Calculated properties

Task: estimate the r2SCAN result for Cs2ThBr5I (I4mm) (-0.8% [100] uniaxial strain).
Answer: calculated smallest direct gap 4.035 eV